DFT results

| crystal | symmetry | system | theory | lower vibrational energy ħω of P perpendicular to the migration path (host atoms fixed) [meV] | higher P vibrational frequency ħω normal to the jump path in a rigid host lattice [meV] |
|---|---|---|---|---|---|
| iridium monosilicide | Pnma | P diffusing interstitially, P substitutional on a Si site by kick-out in the ground state, highest saddle of [010] migration, P coordinated by 5 Ir + 3 Si, host Si atoms off their lattice sites | r2SCAN | 42 | 50 |